a free-standing (010) film of 6 cation layers cut from polar orthorhombic (Pca21) Hf0.5Zr0.5O2, polar axis c, Hf and Zr in alternate planes, at +3% biaxial strain, bare by one-shot HSE06 on r²SCAN+rVV10 orbitals and geometries (remark: not checked against measurements; it may have no barrier to the lower form; only metastable) → surface energy γ (mean of both faces, relative to the equally strained crystal) 1.7 J/m2, energy difference ΔE relative to the undeformed monoclinic (P21/c) bulk crystal 629.3 meV per cation
a free-standing (0001) film of 4 cation layers cut from hexagonal (P-3m1) La2O3, indexed on a 3.9 × 3.9 × 6.1 Å cell, 2×2 cell, with 1 H2O taken up on each face per 53 Å² cell by one-shot HSE06 on r²SCAN+rVV10 orbitals and geometries (remark: the same calculation in r2SCAN+rVV10 missed its lab check; it may have no barrier to the lower form; only metastable) → surface energy γ (mean of both faces, relative to the crystal and free H2O at 0 K) 0.5 J/m2, ΔE per adsorbed H₂O with respect to the clean film (negative when adsorption is favored) -0.830 eV